crystal  symmetry  system  theory  remark  result
trigonal Pt2SSe3  P3m1, #156  -  optB88-vdW  -  DOS within ~0.2 eV of EF 0.194 states/eV per atom
trigonal NiPtCoFe3  P3m1, #156  -  PBE  -  DOS within ~0.2 eV of EF 0.775 states/eV per atom; electron spin polarization in an energy window around EF -46.40 %; largest on-site spin moment 2.690 μ_B
orthorhombic Ni5Co2  Immm, #71  -1% uniaxial strain along [100]  PBEsol  -  DOS within ~0.2 eV of EF 1.256 states/eV per atom; electron spin polarization in an energy window around EF -74.45 %; largest on-site spin moment 1.650 μ_B; strain-induced change in total energy 1.046 meV atom⁻¹; tension-positive uniaxial stress -3.273 GPa
trigonal NiCo3Fe2  P3m1, #156  +1.5% biaxial strain in the (11-20) plane  PBE  -  DOS within ~0.2 eV of EF 1.106 states/eV per atom; electron spin polarization in an energy window around EF -67.15 %; largest on-site spin moment 2.553 μ_B; strain-induced change in total energy 3.867 meV atom⁻¹; average in-plane normal stress (+ tensile, − compressive) 4.440 GPa
Hf2MoN3  P-3m1  on the lattice of Ti2MoN3  PBE  -  DOS within ~0.2 eV of EF 0.334 states/eV per atom
orthorhombic CdV2Sc2Mg  Cmmm, #65  +0.8% biaxial strain in the (001) plane  PBE  -  DOS within ~0.2 eV of EF 0.692 states/eV per atom; strain-induced change in total energy 0.421 meV atom⁻¹; average in-plane normal stress (+ tensile, − compressive) 0.561 GPa
cubic Zn3Sb2  Pn-3m, #224  -  revTPSS  doubtful  DOS within ~0.2 eV of EF 0.284 states/eV per atom
orthorhombic CoSe2  Pnnm  -  r2SCAN  -  DOS within ~0.2 eV of EF 0.283 states/eV per atom; electron spin polarization in an energy window around EF 99.46 %; largest on-site spin moment 1.086 μ_B
rhombohedral SnCu2Ag  R-3m, #166  at 1.5 GPa  LDA (VWN)  -  DOS within ~0.2 eV of EF 0.233 states/eV per atom
tetragonal Tl2SbBi  P4/mmm, #123  +1% uniaxial strain along [001]  optB88-vdW  -  DOS within ~0.2 eV of EF 0.510 states/eV per atom; ⟨vF⟩ 6.383 10⁵ m/s
ScBiFe2O6  R3  no spin  LDA  -  DOS within ~0.2 eV of EF 0.852 states/eV per atom
trigonal WTaSSe3  P3m1, #156  -  SCAN  -  DOS within ~0.2 eV of EF 0.426 states/eV per atom
rhombohedral La2NP  R-3m, #166  +1% biaxial strain in the (0001) plane, other dimensions held  PBE  doubtful  DOS within ~0.2 eV of EF 0.090 states/eV per atom
tetragonal CdCuPb2O4  P4/mmm, #123  -  rev-vdW-DF2  -  DOS within ~0.2 eV of EF 0.105 states/eV per atom
LaZn3Si2  P6/mmm  on the lattice of LaAg3Si2  PBEsol  -  DOS within ~0.2 eV of EF 0.491 states/eV per atom
cubic Fe2Ni  Fm-3m, #225  -  WC  -  DOS within ~0.2 eV of EF 1.134 states/eV per atom; ⟨vF⟩ 2.544 10⁵ m/s; electron spin polarization in an energy window around EF -69.69 %; largest on-site spin moment 2.718 μ_B
NaPdGa8  C2/m  -  LDA  doubtful  DOS within ~0.2 eV of EF 0.297 states/eV per atom
PdNiSn2  P21/m  -  PBE  -  DOS within ~0.2 eV of EF 0.352 states/eV per atom
Pd2AuHg  Fm-3m  -  LDA  -  DOS within ~0.2 eV of EF 0.295 states/eV per atom; ⟨vF⟩ 8.098 10⁵ m/s
SbAgSn2Al2  P-6m2  at 1.5 GPa  LAK  doubtful  DOS within ~0.2 eV of EF 0.335 states/eV per atom
tetragonal InYN2  P4/mmm, #123  -  PBEsol  doubtful  DOS within ~0.2 eV of EF 0.036 states/eV per atom
hexagonal InPd2La  P63/mmc, #194  at 2 GPa  LDA  doubtful: the average over energy may be far from the value at the Fermi level itself, and can even change the other way  DOS within ~0.2 eV of EF 0.531 states/eV per atom
β-Sn  I41/amd  -  LDA  -  DOS within ~0.2 eV of EF 0.510 states/eV per atom; ⟨vF⟩ 12.27 10⁵ m/s
cubic PbZr  Pm-3m, #221  -  LDA  -  DOS within ~0.2 eV of EF 1.456 states/eV per atom